monoclinic InGa₂AlP₄ (Pm, monoclinic) by GGA-PBE -> volumetric mass density 3.788 g/cm3, mean nearest-neighbor separation 2.405 Å, lattice parameter a 6.881 Å, unit-cell parameter b 3.971 Å, c 6.892 Å, conventional unit cell angle β 109.4 degrees
Hf2Sn2S5O3 (Cm) by r²SCAN -> volumetric mass density 5.845 g/cm3, mean nearest-neighbor separation 2.195 Å, lattice parameter a 7.580 Å, unit-cell parameter b 8.414 Å, c 7.163 Å, conventional unit cell angle β 93.39 degrees
triclinic La₉Pd₅Pt (P1, triclinic) by r²SCAN -> volumetric mass density 7.785 g/cm3, mean nearest-neighbor separation 3.004 Å, lattice parameter a 7.807 Å, unit-cell parameter b 7.858 Å, c 7.877 Å, mean bond length at the Pt site for 9-fold coordination 3.135 Å
SrMgHfTiO6 (Pmmm) by GGA-PBEsol -> volumetric mass density 5.803 g/cm3, mean nearest-neighbor separation 2.116 Å, lattice parameter a 3.981 Å, unit-cell parameter b 5.579 Å, c 5.596 Å, mean bond length at the Sr site for 12-fold coordination 2.810 Å